Simulation summary

Crystal & Symmetry & Case & Theory & Remark & Result \\
\hline
Sc3Au2Al3Zn & Cm & - & DFT (r2SCAN) & - & calculated electronic band gap 0.00 eV \\
Zr$_3$O & R$\bar{3}$c & bismuth-on-zirconium substitution (Bi$_\text{Zr}$), 1 of 24 replaced & DFT (r2SCAN) & - & substitutional energy 1.23 eV \\
Nb6Mo5Ge & Immm & (001) surface, 20.3 Å film & hybrid DFT (HSE06) & - & vacuum work function 4.82 eV \\
VCrP$_2$O$_8$F$_2$ & P$\bar{1}$ & neutral antisite chromium on the phosphorus sublattice (Cr$_\text{P}$), 28-atom simulation cell & MGGAC & - & cell spin magnetic moment 7 μB; largest atomic spin magnetic moment 2.806 μB \\
Al$_2$Cu$_4$Ni & Cm & (010) facet, 5.4 Å thick layer & hybrid DFT (HSE06) & - & vacuum work function 4.33 eV \\
Sn$_9$La$_2$Mg & P4/mmm & neutral tin monovacancy (V$_\text{Sn}$) (site 2 of 4), relative to the pure elements, supercell of 24 atoms & optB86b-vdW & doubtful: it includes the strain energy of another functional's geometry & formation energy E$_f$ 1.28 eV \\
Au3Cu2 & R-3m & Ag substituting for Au (next to 9 Au and 3 Cu), 1 in 21 & DFT (r2SCAN) & - & DOS near E$_F$ (about ±0.4 eV) 0.292 states/eV per atom \\
CeMnNi4 & F-43m & Sm substituting for Ce, 1 in 4 & hybrid DFT (HSE06) & doubtful & DOS near E$_F$ (about ±0.4 eV) 0.502 states/eV per atom; largest atomic spin magnetic moment 5.530 μB \\
CoBa$_2$N$_2$ & I4/mmm & (001) facet, 6.3 Å thick layer & PBEsol+SOC & - & net magnetization 0.20 μB/atom \\
BiSc$_2$Te & R$\bar{3}$m & - & MN15-L & - & DOS near E$_F$ (about ±0.4 eV) 0.512 states/eV per atom \\
ScAgSn & P-6m2 & (11-20) surface, 11.7 Å film & DFT (r2SCAN) & - & ⟨d$_{NN}$⟩ 2.865 Å; vertical distance between the film's topmost and bottommost nuclei 9.710 Å; shortest interatomic distance 2.684 Å \\
L12-ordered PtFe$_3$ & - & indium-on-iron substitution (In$_\text{Fe}$), 1 of 24 replaced & DFT (r2SCAN) & doubtful: the cells may differ in a second way, such as a distortion that only some of them made, so their differences needn't come from the stated change & substitutional energy -0.02 eV \\